First-principles data

| formula | space group | system | theory | atomic volume [Å^3/atom] |
|---|---|---|---|---|
| Mn6Pt5Cu | Pmmm | -2.4% biaxial strain in the (010) plane | MACE-MPA-0 (machine-learned potential) | 14.6 |